First-principles data

YBCO-124 (Ba2YCu4O8)
functional: r²SCAN
ρ_calc: 6.15 g cm⁻³
formation energy with respect to competing phases: -9 meV per atom
cohesive energy of the solid: 5.00 eV/atom
N(E_F): 0.15 per eV per atom
observed: density = 6.1 g/cm³

CdZn2Te3 (Imm2)
functional: r²SCAN+rVV10
ρ_calc: 5.75 g cm⁻³
cohesive energy of the solid: 2.56 eV/atom

infinite-layer SrCuO2 (P4/mmm)
functional: r²SCAN
ρ_calc: 5.78 g cm⁻³
formation energy with respect to competing phases: 9 meV per atom
cohesive energy of the solid: 4.77 eV/atom
observed: SrCuO2 (Cmcm): density = 5.32 g/cm³ (single crystal, X-ray density)

LiZn2V3O8 (C2/m)
functional: r²SCAN+rVV10
ρ_calc: 4.93 g cm⁻³
formation energy with respect to competing phases: -5 meV per atom
cohesive energy of the solid: 5.43 eV/atom

Sb3AsTe6 (R3m)
functional: r²SCAN
ρ_calc: 6.08 g cm⁻³
formation energy with respect to competing phases: 10 meV per atom
cohesive energy of the solid: 2.50 eV/atom

Pd2Au (I4/mmm)
functional: r²SCAN
ρ_calc: 14.39 g cm⁻³
formation energy with respect to competing phases: 23 meV per atom
cohesive energy of the solid: 3.93 eV/atom
N(E_F): 1.20 per eV per atom

Ba4CaPdSi8B4O28 (Fmm2)
functional: r²SCAN
ρ_calc: 3.83 g cm⁻³
formation energy with respect to competing phases: 12 meV per atom
cohesive energy of the solid: 6.37 eV/atom

ScAsTe4 (Pmn21), ISPIN = 1
functional: rev-vdW-DF2
ρ_calc: 5.61 g cm⁻³
N(E_F): 0.073 per eV per atom

disodium metasilicate (Cmc21)
functional: r²SCAN
ρ_calc: 2.65 g cm⁻³
formation energy with respect to competing phases: -46 meV per atom
cohesive energy of the solid: 5.11 eV/atom
observed: density = 2.614 g/cm³

Zr5CuPb3 (P63/mcm)
functional: r²SCAN+rVV10
ρ_calc: 9.75 g cm⁻³
formation energy with respect to competing phases: -45 meV per atom
cohesive energy of the solid: 5.23 eV/atom
N(E_F): 0.67 per eV per atom

CuVO4 (Imma)
functional: r²SCAN+U+rVV10
ρ_calc: 4.65 g cm⁻³
formation energy with respect to competing phases: 130 meV per atom

CdIn4Sb4Se (R3m)
functional: r²SCAN+rVV10
ρ_calc: 5.62 g cm⁻³
formation energy with respect to competing phases: 20 meV per atom
cohesive energy of the solid: 2.85 eV/atom
N(E_F): 0.00 per eV per atom

Na2CrO4 (Cmcm)
functional: r²SCAN
ρ_calc: 2.84 g cm⁻³
formation energy with respect to competing phases: -134 meV per atom
cohesive energy of the solid: 4.49 eV/atom
observed: density = 2.723 g/cm³ (orthorhombic, 298 K), cohesive energy = 2950.1 kJ/mol (298 K)

trigonal barium silicide
functional: r²SCAN
ρ_calc: 4.20 g cm⁻³
formation energy with respect to competing phases: 31 meV per atom
cohesive energy of the solid: 4.22 eV/atom
N(E_F): 0.28 per eV per atom
observed: density = 4.26 g/cm³ (high-pressure form, EuGe2 type)

Ag2CdZn (P4/mmm)
functional: r²SCAN
ρ_calc: 9.56 g cm⁻³
formation energy with respect to competing phases: 9 meV per atom
cohesive energy of the solid: 2.12 eV/atom
N(E_F): 0.23 per eV per atom

hcp elemental cadmium, ISPIN = 1
functional: r²SCAN
ρ_calc: 8.44 g cm⁻³
cohesive energy of the solid: 1.07 eV/atom
N(E_F): 0.229 per eV per atom
observed: Cd (hcp, P63/mmc): cohesive energy = 1.16 eV per atom (0 K); Cd (hexagonal, P63/mmc): density = 8.65 g/cm³ (298 K)

Ca2PdZn2 (Immm)
functional: r²SCAN+rVV10
ρ_calc: 4.91 g cm⁻³
formation energy with respect to competing phases: 22 meV per atom
cohesive energy of the solid: 2.91 eV/atom
N(E_F): 0.54 per eV per atom

Mg4Al3Cr4AsS16 (P2/m)
functional: r²SCAN
ρ_calc: 3.02 g cm⁻³
formation energy with respect to competing phases: 24 meV per atom
cohesive energy of the solid: 4.12 eV/atom

niobium(IV) fluoride (I4/mmm)
functional: r²SCAN+rVV10
ρ_calc: 4.29 g cm⁻³
formation energy with respect to competing phases: 20 meV per atom
cohesive energy of the solid: 5.29 eV/atom
observed: density = 4.13 g/cm³ (powder, calculated from measured cell, X-ray diffraction)

NbCoRu (Ama2), ISPIN = 1
functional: r²SCAN
ρ_calc: 10.06 g cm⁻³
cohesive energy of the solid: 5.75 eV/atom
N(E_F): 1.446 per eV per atom

La4Bi2O (I4mm)
functional: r²SCAN+rVV10
ρ_calc: 7.90 g cm⁻³
formation energy with respect to competing phases: 54 meV per atom
cohesive energy of the solid: 5.19 eV/atom
N(E_F): 0.56 per eV per atom

KCdAs (P4/nmm)
functional: r²SCAN+rVV10
ρ_calc: 4.65 g cm⁻³
formation energy with respect to competing phases: -116 meV per atom
cohesive energy of the solid: 2.33 eV/atom

AgAuTe4 (P2/c)
functional: r²SCAN+rVV10
ρ_calc: 7.95 g cm⁻³
formation energy with respect to competing phases: -19 meV per atom
cohesive energy of the solid: 2.88 eV/atom
N(E_F): 0.04 per eV per atom
observed: density = 8.1 g/cm³

LaHf2F11 (Ibam)
functional: r²SCAN
ρ_calc: 5.36 g cm⁻³
formation energy with respect to competing phases: 8 meV per atom
cohesive energy of the solid: 6.07 eV/atom

Cu4ZrS4 (I-42m)
functional: r²SCAN
ρ_calc: 4.76 g cm⁻³
formation energy with respect to competing phases: 59 meV per atom
cohesive energy of the solid: 4.38 eV/atom

Ca2HgZnS4 (I-42m)
functional: r²SCAN
ρ_calc: 3.72 g cm⁻³
formation energy with respect to competing phases: 216 meV per atom
cohesive energy of the solid: 3.55 eV/atom

Cu24Ti3Mo4TcSe32 (I-42m)
functional: r²SCAN
ρ_calc: 5.50 g cm⁻³
formation energy with respect to competing phases: 10 meV per atom
cohesive energy of the solid: 3.88 eV/atom
N(E_F): 0.26 per eV per atom

NbTeSe (R3m)
functional: r²SCAN
ρ_calc: 6.37 g cm⁻³
formation energy with respect to competing phases: 10 meV per atom
cohesive energy of the solid: 4.51 eV/atom
N(E_F): 0.38 per eV per atom

La2Pd2Pb (P4/mbm)
functional: r²SCAN
ρ_calc: 9.16 g cm⁻³
formation energy with respect to competing phases: -41 meV per atom
cohesive energy of the solid: 4.68 eV/atom
N(E_F): 0.52 per eV per atom

BaCu2Se3 (P21/m)
functional: r²SCAN+rVV10
ρ_calc: 6.02 g cm⁻³
formation energy with respect to competing phases: 50 meV per atom
cohesive energy of the solid: 3.99 eV/atom
N(E_F): 0.27 per eV per atom

Li6CaCl8 (Fm-3m)
functional: r²SCAN+rVV10
ρ_calc: 2.18 g cm⁻³
formation energy with respect to competing phases: 35 meV per atom
cohesive energy of the solid: 3.72 eV/atom

Ba2Zn2P3 (C2/m)
functional: r²SCAN+rVV10
ρ_calc: 4.87 g cm⁻³
formation energy with respect to competing phases: 29 meV per atom
cohesive energy of the solid: 3.58 eV/atom